Crystal & System & Functional & Remark & Result \\
\hline
bare W(110) & reaction C2H5O* + H2O → EtOH + OH* at a full inhibitor layer of ethanol (bound by EtOH → C2H5O* + ½ H2; 6.7 per nm²), 1.48 nm² cell, gas at 10 Pa & transition-state theory on rev-vdW-DF2//r2SCAN+rVV10 & r2SCAN+rVV10 missed its lab check on layers' densities and losses & log10 of the reverse rate constant in s⁻¹ (250 °C) 13.0; log10 of the reaction probability per collision (250 °C) -1.2 \\
Cu(111) (clean surface) & reaction Hf(NEtMe)4 → Hf(NEtMe)3* + NEtMe* (Hf(NEtMe)4 = tetrakis(ethylmethylamido)hafnium) at a full inhibitor layer of acetylacetone (enol) (bound by Hacac → C5H7O2* + ½ H2; 2.7 per nm²), 10 Pa gas pressure, 1.48 nm² cell & transition-state theory on rev-vdW-DF2//r2SCAN+rVV10 & not checked against measurements; a product has no bond to the surface, and might desorb; from a constrained structure, not a true saddle; includes a rearrangement of the surface; the inhibitors move aside, over an unknown barrier; the top may be a constrained point on the way into the layer; with estimated vibrations & log10 of the reverse rate constant in s⁻¹ (250 °C) -3.0 \\
Ru(0001) (clean surface) & reaction Ru(C6H6)(chd) → C12H13Ru* + H* (by C-H scission; Ru(C6H6)(chd) = (benzene)(1,3-cyclohexadiene)ruthenium), 10 Pa gas pressure, 1.01 nm² cell & transition-state theory on optB88-vdW//r2SCAN+rVV10 & r2SCAN+rVV10 missed its lab check on sticking probabilities; crowded by its periodic images & log10 of the reverse rate constant in s⁻¹ (250 °C) 8.6; log10 of the reaction probability per collision (250 °C) 0.0 \\
TiN(100) (clean surface) & reaction Ru(EtCp)2 → C14H17Ru* + H* (by C-H scission, on the surface's metal atoms; Ru(EtCp)2 = bis(ethylcyclopentadienyl)ruthenium) at a full inhibitor layer of N,N-dimethylaniline (bound by PhNMe2 → C8H10N* + ½ H2; 2.2 per nm²), 10 Pa gas pressure, 1.78 nm² cell & transition-state theory on rev-vdW-DF2//r2SCAN+rVV10 & not checked against measurements; a higher saddle may lie on the way; with estimated vibrations & log10 of the reverse rate constant in s⁻¹ (250 °C) 6.9; log10 of the reaction probability per collision (250 °C) -29.0 \\